Compound, Space group, Case, Functional, Remark, Result
wurtzite AlN:Hf with 18.8% cation-site substitution and 6.25% of cation sites vacant for charge compensation, -, "cell and ions relaxed to zero stress, single Al₃₆Hf₉N₄₈ SQS cell", r²SCAN, -, longitudinal sound speed along c at open circuit 7.53 km/s
amorphous In₂O₃, -, "O atom (neighbours In at 2.07 Å (which has 6 O), In at 2.09 Å (5 O), In at 2.11 Å (5 O); 2.71 Å from the defect) at interstitial H (charge -1; as H on metal; nearest metals In at 2.0 Å, In at 2.0 Å, In at 2.6 Å, In at 2.8 Å and In at 3.4 Å)", LAK ΔSCF on r2SCAN geometries, "not checked against measurements; a learned potential made the glass; usually not the lowest form at this charge; without the cell's charged background, about 0.2 eV higher per unit of positive charge", core-level O 1s binding-energy shift (relative to its element's mean in the defect-free film) -0.88 eV
"NH₂- and NH-covered beta-phase Si₃N₄(0001) (6.0 and 6.0 per nm², respectively)", -, "F atom (in F4H2NW; bonded to W; accepting an H bond from N; one of 3 alike) of the adsorbed product of the step N-WF5* + NH3 → N-WF4(NH2)* + HF (earlier: WF6 binds at N-H and loses F as HF), adsorbed at a surface density of 0.67 × 10¹⁴ per cm²", HSE06 ΔSCF on r2SCAN+rVV10 geometries, "its lab check passed, but had no case like this; the product may have lower forms", "core-level F 1s binding energy (from the vacuum level of the adsorbate-free surface, calibrated to one measured line) 688.14 eV"
substitutional N on the O site in amorphous In-Zn-O (In:Zn = 5:1), -, site average, r²SCAN, "a learned potential made the glass; not checked against measurements, and a related check on crystals missed; a single hole may be bound too weakly", transition level below conduction band (+1/0) 0.13 eV; transition level below conduction band (0/-1) -0.09 eV; transition level above valence band (+1/0) 0.74 eV; transition level above valence band (0/-1) 0.97 eV
a-InGaO (In:Ga = 3:1), -, "In atom (bonded to 6 O at 2.10 to 2.25 Å), quenched structure 3, no defects", LAK on r2SCAN geometries, "such values missed their lab check, which had only other elements; a learned potential made the glass", quadrupole coupling C_Q of ¹¹⁵In 132 MHz
the aqueous cleavage of the Si-H bond of Si(SiH3)(CH3)(OH)-H (a cluster model of silicon with carbon) by HF, -, "3 further explicit waters, etchant at 1 mol/L, associative path", PBE0-D3(BJ)/SMD//B3LYP-D4, this method missed its lab check; the change with temperature is unreliable, "log10 of the Eyring rate per bond in s⁻¹ (80 °C, 1 mol/L of etchant) 1.1"
"Mg-doped wurtzite ZnO with Mg on 50% of cation sites, confined to alternate (0001) planes", -, unstrained Zn₂₄Mg₂₄O₄₈ supercell, r2SCAN+rVV10, -, effective coordination number of Mg 4.0; mean bond length of Mg 1.962 Å; effective coordination number of Zn 4.0; mean bond length of Zn 1.975 Å; effective coordination number of O 4.0; mean bond length of O 1.969 Å
BaRu₃Sn₆, "Cmcm, No. 63", r2SCAN-optimized geometry with lattice parameters c < a < b, r2SCAN with spin–orbit coupling + Boltzmann transport with a constant mean free path, the same calculation in r2SCAN missed its lab check; so anisotropic that a polycrystal's value can lie far from the mean, apparent carrier density from the size of the mean Hall coefficient at 295 K 1.00 ×10²² cm⁻³; Hall mobility at 295 K per nm of mean free path 1.66 cm²/(V s)
niobium disilicide, "P6₂22, No. 180", 0.2 at% Nb above stoichiometry, RPBE + transition-state theory with r2SCAN vibrations, the same calculation in r2SCAN missed its lab check on diffusion in compounds; a lower path may exist, Arrhenius activation energy at 300 °C of the net-transport (not tracer) diffusivity of Nb (along c) 1.58 eV; log10 of the net-transport (not tracer) diffusivity of Nb in cm²/s at 100 °C (along c) -26.1; log10 of the net-transport (not tracer) diffusivity of Nb in cm²/s at 300 °C (along c) -18.5; log10 of the net-transport (not tracer) diffusivity of Nb in cm²/s at 400 °C (along c) -16.5
bare TiN(100) vs. amorphous SiO₂ (4.1 OH nm⁻²), -, "initial uptake of (1-ethyl-1,4-cyclohexadiene)(ethylbenzene)ruthenium after the inhibitor pyridine (100 Pa; a layer with a one-molecule gap in each cell wherever it stays), partial pressure of the precursor: 10 Pa", transition-state theory on r2SCAN+rVV10 (no better than guessing on published processes), "this method missed its lab check on sticking probabilities; first steps on ideal surfaces, not a film's selectivity; one patch of a glass that a learned potential made; the limits are for a further step that takes 1 s or no time; the reference surface relaxed to a lower form; the slab has a lower form; this approach missed its lab check on selectivity; uptake on SiO2 is rough; uptake on TiN(100) may be too low", lower limit of log10 of the uptake rate on TiN(100) over that on SiO2 (150 °C) -51.2; lower limit of log10 of the uptake rate on TiN(100) over that on SiO2 (250 °C) -42.2; lower limit of log10 of the uptake rate on TiN(100) over that on SiO2 (350 °C) -35.6; upper limit of log10 of the uptake rate on TiN(100) over that on SiO2 (150 °C) -46.9; upper limit of log10 of the uptake rate on TiN(100) over that on SiO2 (250 °C) -35.0; upper limit of log10 of the uptake rate on TiN(100) over that on SiO2 (350 °C) -28.0
"OH-terminated SiO₂(101) (α-cristobalite, single silanols, 4.9 OH nm⁻²)", -, "etch step (*O)3SiCl + Cl2(g) → (*O)2SiCl2 + *OCl (Cl2 breaking the Si-O back bond), 1.63 nm² slab model", transition-state theory on rev-vdW-DF2//r2SCAN+rVV10, r2SCAN+rVV10 missed its lab check on barriers; a lower path may exist, "log10 of the rate of crossing the barrier in s⁻¹ (from the gas at 1 Torr, per free site, 25 °C) -39.1; log10 of the rate of crossing the barrier in s⁻¹ (from the gas at 1 Torr, per free site, 250 °C) -21.6; log10 of the rate of crossing the barrier in s⁻¹ (from the gas at 1 Torr, per free site, 600 °C) -12.1; log10 of the rate constant of crossing the barrier in s⁻¹ (from the adsorbed state, 25 °C) -34.6; log10 of the rate constant of crossing the barrier in s⁻¹ (from the adsorbed state, 250 °C) -14.9; log10 of the rate constant of crossing the barrier in s⁻¹ (from the adsorbed state, 600 °C) -4.4"
conversion of the ring species cyclo[C(CCH₃)CHCH(O)CHCH]* to cyclo[C(CCH₂)CHCH(O)CHCH]* with release of H* onto Ru(101̄1), -, -, optB88-vdW//rev-vdW-DF2, not checked against measurements, reaction energy (each species adsorbed separately) -0.23 eV
rearranged model of amorphous InGaZnO₄ with OH termination in which chlorine replaces 5.2 OH groups per square nanometer, -, A = 1.16 nm² per surface cell, rev-vdW-DF2//r2SCAN+rVV10, "a rebuilt layer, which a real surface needn't reach; one patch of a glass that a learned potential made", shift of the vacuum level from the unmodified surface (against the potential deep in the slab) 1.00 eV
Zr(NMe2)4 adsorbed on a free sheet of graphene, -, 0.77 intact molecules per nm², RPBE-D3//r2SCAN+rVV10, not checked against measurements, adsorption energy (negative if bound) -0.69 eV
2-atom Ta nucleus on an Ir(111) substrate, -, "lowest-energy structure found, unreacted with the surface", GGA-PBEsol, the same calculation in r2SCAN+rVV10 missed its lab check, binding energy per atom against isolated adatoms (positive if bound) -0.27 eV; energy to detach one atom as an isolated adatom -0.53 eV; energy per atom relative to the bulk metal 0.39 eV; binding energy per atom against free atoms (positive if bound) 8.54 eV
a-InZnO (In:Zn = 1:3), -, "O atom (neighbours Zn at 1.96 Å (which has 4 O), Zn at 1.99 Å (5 O), Zn at 2.00 Å (4 O), In at 2.34 Å (6 O); 3.44 Å from the defect) at an O vacancy (charge +1; the missing O was bonded to 2 In and 2 Zn; nearest metals Zn at 1.8 Å, Zn at 2.3 Å, In at 2.4 Å, In at 2.6 Å and Zn at 2.8 Å)", LAK on r2SCAN geometries, not checked against measurements; a learned potential made the glass; it may ionize in a larger cell; this form is never the stable one in HSE06, isotropic ¹⁷O hyperfine coupling -46.4 MHz; principal ¹⁷O hyperfine value (smallest in size) -38.4 MHz; principal ¹⁷O hyperfine value (middle in size) -38.7 MHz; principal ¹⁷O hyperfine value (largest in size) -62.0 MHz